B2 Ca1 Na3 O6 (space group P-3m1, no. 164) / DFT (r2SCAN) / formation energy -2.34 eV atom⁻¹
K4AmO4 (space group C2/m) / DFT (r2SCAN) / formation energy -1.92 eV atom⁻¹
Sr2NiF6 (space group P42/mnm) / r²SCAN+U / formation energy -3.49 eV atom⁻¹
Ni2 Pt1 Ta1 (space group I-4m2, no. 119) / DFT (r2SCAN) / formation energy -0.53 eV atom⁻¹
In1 Sn1 Y2 (space group Amm2, no. 38) / DFT (r2SCAN) / formation energy -0.76 eV atom⁻¹
ordered Rb$_{0.5}$Li$_{0.5}$LaSe$_2$ (space group Cmcm, no. 63) / r²SCAN+rVV10 / formation energy -2.04 eV atom⁻¹
Au1 Pd1 Pt1 (space group C2/m, no. 12) / DFT (r2SCAN) / formation energy -0.02 eV atom⁻¹
Al2 Cl8 Ga1 Tl1 (space group P-3m1, no. 164) / r²SCAN+rVV10 / formation energy -1.55 eV atom⁻¹
Cu1 Ge2 Mg1 O6 (space group C2/c, no. 15) / r²SCAN+U / formation energy -1.92 eV atom⁻¹
K5PuO6 (space group C2/m) / DFT (r2SCAN) / formation energy -2.11 eV atom⁻¹
Ag2 In4 Y3 (space group C2/m, no. 12) / DFT (r2SCAN) / formation energy -0.54 eV atom⁻¹
In1 O8 Sc1 W2 (space group P-3m1, no. 164) / r²SCAN+U / formation energy -2.40 eV atom⁻¹